Calculated properties

1. CsSnH (space group P21/m): DFT-r2SCAN (remark: without LO-TO splitting) highest Γ-point phonon frequency 1546 cm^-1
2. In1 Rh2 Zn1 (space group P4/mmm): DFT-HSE06 Θ_D (elastic) 378.4 K
3. Al3BP3Sb (space group Amm2): DFT-PBEsol (remark: without LO-TO splitting) highest Γ-point phonon frequency 605 cm^-1
4. Ga1 Ni2 Ti3 (space group P4/mmm), cell parameters taken from Sc₃Ni₂Ga: WC magnetic moment per atom 0.29 Bohr magnetons per atom
5. V4WRu (space group P4/mmm): MACE-MPA-0 (machine-learned potential) volume per atom 14.0 Å^3/atom
6. Na1 Sc1 Te2 (space group P3̄m1): DFT-r2SCAN volume per atom 29.1 Å^3/atom
7. Ag2 Cl6 Na1 Sc1 (space group R3), (0001) biaxial strain, ε = +0.75%: PET-OMAD-S (machine-learned potential) volume per atom 23.4 Å^3/atom
8. Hg3 S2 Te2 Zn1 (space group R3m): DFT-r2SCAN E_f -0.27 eV per atom
9. C2 Ga4 S1 Se1 (space group I4̄): DFT-PBEsol (remark: doubtful: two programs disagree under PBEsol) m_e* 0.30 m0
10. C2 La1 N1 Y2 (space group P3̄m1): DFT-r2SCAN (remark: without LO-TO splitting) highest Γ-point phonon frequency 473 cm^-1
11. Ca4AuGa (space group P4/mmm), on the lattice of Sr4AuGa: DFT-PBEsol out-of-plane (c-axis) ρλ product 29.07 10⁻¹⁶ Ω m²
12. HfPdCuGe2 (space group I-4m2): DFT (LDA) volume per atom 15.3 Å^3/atom
13. LaPtSb (space group Cmcm): MACE-MPA-0 (machine-learned potential) volume per atom 26.1 Å^3/atom
14. Hf2LiIn (space group P4/mmm): DFT-HSE06 bulk modulus K 90 GPa
15. Ge1 Si5 Sn2 (space group P3m1): DFT-HSE06 (remark: without LO-TO splitting) highest Γ-point phonon frequency 470 cm^-1
16. Cu1 Ga1 Ni1 Ru1 (space group F4̄3m): HISS (remark: without LO-TO splitting) highest Γ-point phonon frequency 254 cm^-1
17. wurtzite MgSe, +0.75% strain applied along the [11̄00] axis: ωB97X volume per atom 26.5 Å^3/atom
18. B1 In1 Sb2 (space group P4̄m2), +2% strain along [100], no Poisson relaxation: DFT-r2SCAN (remark: without LO-TO splitting) highest Γ-point phonon frequency 489 cm^-1
19. B2 CoGa, (111) biaxial strain, ε = +2%: DFT-PBEsol lowest zone-centre optic mode frequency (negative when imaginary) 214.8 cm^-1
20. LaRuRh (space group Imma): DFT-PBEsol bulk modulus K 155 GPa
21. Ba2 In1 Sr1 (space group P4/mmm): DFT-r2SCAN unit cell dimension a 4.326 Å, c 10.79 Å, calculated density 3.924 g/cm^3, average nearest-neighbour interatomic distance 3.817 Å
22. KHS (space group P21/m): HSE12 (remark: without LO-TO splitting) highest Γ-point phonon frequency 2700 cm^-1
23. Bi2 Mg1 O6 (space group P3̄1m): r2SCAN+D3(BJ)-ATM lowest zone-centre optic mode frequency (negative when imaginary) 46.67 cm^-1
24. ZrCuSiAs-type CeCuOSe (space group P4/nmm), cell parameters taken from CeCuOTe: DFT-HSE06 magnetic moment per atom 0.25 Bohr magnetons per atom